Simulation summary

| Crystal | Case | Method | Result |
|---|---|---|---|
| SiCl₄ adsorbed on the Si-terminated NiSi₂(111) surface precovered with 13.0 Si atoms/nm² | 1.15 nm² cell | rev-vdW-DF2 | longest Cl-Si bond length within the adsorbate 2.04 Å |
| Si₂Cl₆ adsorbed on Si-terminated TaSi₂(101̄2) precovered with 6.5 Br per nm² | 1.53 nm² cell | rev-vdW-DF2 | longest Cl-Si bond length within the adsorbate 2.05 Å; Si-Si bond length within the adsorbate 2.37 Å |